crystal, system, functional, remark, result
"deprotonation of [Ga(C2H6O7P2)(OH)(H2O)3] in water to give [Ga(C2H5O7P2)(OH)(H2O)2]⁻, H2O and H⁺", "ligand, in any protonation state: 1-hydroxyethane-1,1-diphosphonate", PBE0-D3(BJ)/SMD//B3LYP-D4 with 12 explicit outer waters, the same calculation in ωB97M-V/SMD missed its lab check; the method's mean absolute error on like measurements is 2.2 log units, pKa (25 °C) 3.5
the aqueous equilibrium C6H7O7⁻ ⇌ C6H6O7²⁻ + H⁺, "ligand, in any protonation state: citrate", ωB97M-V/SMD//B3LYP-D4 with 12 explicit outer waters plus a DLPNO-CCSD(T) correction found without them, the method's mean absolute error on like measurements is 1.0 log units, pKa (25 °C) 7.0
dissociation of aqueous [V(H2O)6]²⁺ into [V(OH)(H2O)5]⁺ and H⁺, -, ωB97M-V/SMD//B3LYP-D4 with no outer waters and a literature proton hydration energy, this method missed its lab check; the method's mean absolute error on like measurements is 4.1 log units, pKa (25 °C) 10.1; standard Gibbs free energy change for the reaction at 25 °C 57.5 kJ/mol
dissociation of aqueous [Fe(NH2OH)(H2O)5]²⁺ into [Fe(NH2OH)(OH)(H2O)4]⁺ and H⁺, "ligand, in any protonation state: hydroxylamine", ωB97M-V/SMD//B3LYP-D4 with no outer waters and a literature proton hydration energy, this method missed its lab check; the method's mean absolute error on like measurements is 4.1 log units, pKa (25 °C) 4.4; standard Gibbs free energy change for the reaction at 25 °C 24.9 kJ/mol
reaction [Pb(NH3)(H2O)5]²⁺ ⇌ [Pb(NH3)(OH)(H2O)2]⁺ + 2 H2O + H⁺ in aqueous solution, -, ωB97M-V/SMD//B3LYP-D4 with 12 explicit outer waters plus a DLPNO-CCSD(T) correction found without them, the same calculation in ωB97M-V/SMD missed its lab check; the method's mean absolute error on like measurements is 1.9 log units, pKa (25 °C) 5.9
[NbOCl2(OH)(H2O)2] = [NbOCl2(OH)2(H2O)]⁻ + H⁺ in aqueous solution, -, ωB97M-V/SMD//B3LYP-D4 with no outer waters and a literature proton hydration energy, this method missed its lab check; the method's mean absolute error on like measurements is 4.1 log units, pKa (25 °C) -0.3; standard Gibbs free energy change for the reaction at 25 °C -1.6 kJ/mol
Ge(H3SiO4)(OH)3(aq) + H2O = Ge(H3SiO4)(OH)4⁻ + H⁺, "ligand, in any protonation state: silicate", ωB97M-V/C-PCM//B3LYP-D4 with no outer waters and a literature proton hydration energy, the same calculation in ωB97M-V/SMD missed its lab check, pKa (25 °C) 6.3
solution equilibrium C2H4O2S ⇄ C2H3O2S⁻ + H⁺ (solvent: water), "ligand, in any protonation state: thioglycolate", ωB97M-V/SMD//B3LYP-D4 with no outer waters and a literature proton hydration energy, this method missed its lab check; the method's mean absolute error on like measurements is 3.0 log units, pKa (25 °C) 5.0; standard Gibbs free energy change for the reaction at 25 °C 28.7 kJ/mol
[MoF(OH)3(H2O)2] = [MoF(OH)4(H2O)]⁻ + H⁺ in aqueous solution, -, ωB97M-V/C-PCM//B3LYP-D4 with no outer waters and a literature proton hydration energy, the same calculation in ωB97M-V/SMD missed its lab check, pKa (25 °C) 5.7
reaction [Se(OH)3]⁺(aq) ⇌ [SeO(OH)2](aq) + H⁺(aq), -, ωB97M-V/SMD//B3LYP-D4 with 12 explicit outer waters plus a DLPNO-CCSD(T) correction found without them, the same calculation in ωB97M-V/SMD missed its lab check; the method's mean absolute error on like measurements is 1.9 log units, pKa (25 °C) -3.0
the aqueous equilibrium [Fe(C6H5O7)(H2O)3] ⇌ [Fe(C6H5O7)(OH)(H2O)2]⁻ + H⁺, "ligand, in any protonation state: citrate", r²SCAN-D4/SMD//B3LYP-D4 with no outer waters and a literature proton hydration energy, the same calculation in ωB97M-V/SMD missed its lab check; the method's mean absolute error on like measurements is 4.0 log units, pKa (25 °C) 3.8
the aqueous equilibrium [MoO2(C2O4)(OH)(H2O)]⁻ ⇌ [MoO3(C2O4)]²⁻ + H2O + H⁺, "ligand, in any protonation state: oxalate", r²SCAN-D4/SMD//B3LYP-D4 with no outer waters and a literature proton hydration energy, the same calculation in ωB97M-V/SMD missed its lab check; the method's mean absolute error on like measurements is 4.0 log units, pKa (25 °C) 4.3
[TiCl(OH)3(H2O)2] = [TiCl(OH)4(H2O)]⁻ + H⁺ in aqueous solution, -, r²SCAN-D4/SMD//B3LYP-D4 with 12 explicit outer waters, the same calculation in ωB97M-V/SMD missed its lab check; the method's mean absolute error on like measurements is 2.6 log units, pKa (25 °C) 3.1
acid ionization C3H11N2⁺(aq) ⇌ H⁺(aq) + C3H10N2(aq), "ligand, in any protonation state: 1,3-diaminopropane", r²SCAN-D4/SMD//B3LYP-D4 with no outer waters and a literature proton hydration energy, the same calculation in ωB97M-V/SMD missed its lab check; the method's mean absolute error on like measurements is 3.4 log units, pKa (25 °C) 11.5
aqueous equilibrium HI ⇌ I⁻ + H⁺, -, r²SCAN-D4/SMD//B3LYP-D4 with 12 explicit outer waters, the method's mean absolute error on like measurements is 2.0 log units; a species often fell apart among outer waters, pKa (25 °C) -15.0
aqueous equilibrium C10H13N2O8³⁻ ⇌ C10H12N2O8⁴⁻ + H⁺, "ligand, in any protonation state: ethylenediaminetetraacetate", r²SCAN-D4/SMD//B3LYP-D4 with no outer waters and a literature proton hydration energy, the same calculation in ωB97M-V/SMD missed its lab check; the method's mean absolute error on like measurements is 3.4 log units, pKa (25 °C) 17.6